Calculated properties

When an O atom (neighbours Ga at 1.87 Å (which has 4 O), Ga at 1.93 Å (4 O), In at 2.13 Å (6 O); 1.46 Å from the defect) at an O vacancy (charge +2; the missing O was bonded to 1 In and 2 Ga; nearest metals Ga at 1.7 Å, In at 2.4 Å, Ga at 2.9 Å, Ga at 3.0 Å and In at 3.4 Å) in amorphous indium gallium zinc oxide with an atomic ratio of In:Ga:Zn = 3:2:1 is calculated with r2SCAN ΔSCF (remark: not checked against measurements; a learned potential made the glass; includes a lasting rearrangement of the glass; without the cell's charged background, about 0.2 eV higher per unit of positive charge), the O 1s core-level binding energy shift relative to the O average in the defect-free film is 0.76 eV.